Calculated properties

| compound | symmetry | system | functional | remark | result | experiment |
|---|---|---|---|---|---|---|
| W2RuSe4 | P-1 | - | DFT-PBEsol | - | polycrystalline transverse sound velocity 1.961 km s⁻¹; elastic Debye temperature θD 235.3 K | - |
| Ni3Bi2Te2 | C2/m | (110) surface, 11.3 Å film | vdW-DF3-opt1 | - | density of electronic states g(E) within roughly 0.2 eV on either side of the Fermi level 0.565 states/eV per atom | - |
| BiPbPO₅ | No. 2 | Ge-for-P substitution, 1/6 substitution | DFT-HSE06 | - | computed largest gap near EF 3.088 eV; computed occupied-unoccupied gap 1.110 eV; net spin magnetisation per cell 1 Bohr magnetons; largest single-site spin moment (m_max) 0.202 Bohr magnetons | - |
| PdPt₂Ti₂(100) surface | No. 127 | film thickness 3.6 Å | DFT-r2SCAN | - | computed bandgap energy 0.00 eV | - |
| Mg2Hf2ZnCd3 | Fmmm | - | DFT-HSE06 | doubtful: it includes the strain energy of another functional's geometry | enthalpy of formation -0.03 eV atom⁻¹ | - |
| Au₃Na₂KAs₂ | No. 166 | - | PBEsol+D3(BJ) | - | computed bandgap energy 0.00 eV | - |
| Cu₂NiSr(101̄0) surface | No. 166 | film thickness 3.6 Å | DFT-r2SCAN | - | density of electronic states g(E) within roughly 0.2 eV on either side of the Fermi level 0.910 states/eV per atom | - |
| TiNb₂Se₆ | No. 12 | atomically thin sheet, N = 2 layers | HSE06+D3(BJ) | - | work function Φ 5.16 eV | - |
| Sn₁₆Ga₂Ag₉ | No. 8 | dopants far apart | r2SCAN+SOC | - | density of electronic states g(E) within roughly 0.4 eV on either side of the Fermi level 0.377 states/eV per atom | - |
| RhPoAt | C2/m | sheet, 3 layers | HSE06+D3(BJ) | - | electron affinity χ 4.00 eV | - |
| Sn5Ge10Si | P3m1 | neutral Sn interstitial, 48-atom cell | DFT-HSE06 | - | computed occupied-unoccupied gap 0.000 eV | - |
| MnCaGe₂O₇ | No. 5 | neutral Mn-on-Ge antisite defect, 33-atom supercell | DFT-PBEsol | - | net spin magnetisation per cell 12 Bohr magnetons; largest single-site spin moment (m_max) 2.669 Bohr magnetons | - |
| CuCo₂Ti₂(101) surface | No. 127 | film thickness 10.5 Å | DFT-PBEsol | - | work function Φ 3.81 eV | - |
| InZn₂AgTe₄ | No. 121 | Pb-for-In substitution, 1/4 substitution | DFT (LDA) | doubtful: it includes the strain energy of another functional's geometry | substitution energy 1.03 eV | - |
| Rh₈Nb | No. 139 | - | DFT-r2SCAN | - | enthalpy of formation -0.24 eV atom⁻¹ | - |
| Nb2CSe2 | R-3m | sheet, 3 layers | LDA (VWN) | - | density of electronic states g(E) within roughly 0.2 eV on either side of the Fermi level 0.238 states/eV per atom | - |
| L21 InPd₂Ti(110) surface | - | film thickness 9.0 Å | DFT-HSE06 | doubtful: it includes the strain energy of another functional's geometry | E_surf 1.41 J/m^2 | - |
| Ti₂Si₃C₅ | No. 44 | neutral H in an interstitial position, 50-atom supercell | DFT-r2SCAN | - | computed largest gap near EF 1.148 eV; computed occupied-unoccupied gap 0.000 eV | - |
| NbSe₂ | No. 194 | P-for-Se substitution (site 2 of 2), 1/32 substitution | HSE06+D3(BJ) | doubtful: the cells may differ in a second way, such as a distortion that only some of them made, so their differences needn't come from the stated change | substitution energy 1.28 eV | - |
| ZnCaAs(010) surface | No. 12 | film thickness 12.6 Å | HISS | - | computed bandgap energy 1.04 eV | - |
| Ni₃Te₂Se₄(110) surface | No. 12 | film thickness 10.8 Å | r2SCAN+rVV10 | - | density of electronic states g(E) within roughly 0.2 eV on either side of the Fermi level 0.646 states/eV per atom | - |
| CuAu₃Pd₂ | No. 12 | Cd-for-Pd substitution (site 1 of 3), 1/12 substitution | DFT-r2SCAN | - | unit-cell parameter a 4.051 angstrom; cell length b 12.21 angstrom; c lattice constant 7.645 angstrom; mean distance between the dopant and its 12 nearest neighbours 2.872 angstrom; volume change per atom 0.653 % | - |
| body-centered cubic Ta | - | - | DFT-PBEsol | - | reflectance at 589 nm 45.88 %; optical constant n at 193 nm 1.092 | refractive index 2.05 (at 579 nm) |
| CoMoNb₂(110) surface | No. 225 | film thickness 8.8 Å | optPBE-vdW | - | net magnetization 0.14 Bohr magnetons per atom | - |
| AgIn3Sn2S8 | R3m | Br substituting for S (next to 1 Ag, 2 In and 1 Sn), 1 in 16 | DFT-r2SCAN | - | unit-cell parameter a 7.773 angstrom; c lattice constant 19.84 angstrom; mean distance between the dopant and its 4 nearest neighbours 3.007 angstrom; volume change per atom 3.060 % | - |
| GaSc₄C₂Sb | No. 187 | - | DFT-HSE06 | - | density of electronic states g(E) within roughly 0.4 eV on either side of the Fermi level 0.209 states/eV per atom | - |
| SnNa₂F₆ | No. 162 | Pb-for-Na substitution, 1/6 substitution | DFT (LDA) | doubtful: it includes the strain energy of another functional's geometry | substitution energy 3.63 eV | - |
| LiCl | - | slab cut parallel to the (110) plane, roughly 12 Å in thickness, outermost Li sites occupied by Cu | DFT-r2SCAN | - | E_vac − E_VBM 6.79 eV | - |
| TaWO4 | Cm | - | r2SCAN+D3(BJ) | - | unit-cell parameter a 9.989 angstrom; cell length b 2.884 angstrom; c lattice constant 5.011 angstrom; crystal density 10.01 g/cm3; mean nearest-neighbor separation 2.036 angstrom; β (conventional cell) 99.77 degrees | - |
| La5InAl4 | P4/mmm | Pb substituting for Al (site 2 of 2), 1 in 16 | DFT-HSE06 | - | substitution energy -0.32 eV | - |
| AlB₂ | No. 191 | O-for-B substitution, with 6.25% oxygen | DFT-PBEsol | - | density of electronic states g(E) within roughly 0.4 eV on either side of the Fermi level 0.138 states/eV per atom | - |
| Ag₃NO₃Se | No. 161 | Pt-for-Ag substitution, 1/12 substitution | DFT-r2SCAN | - | substitution energy 1.50 eV | - |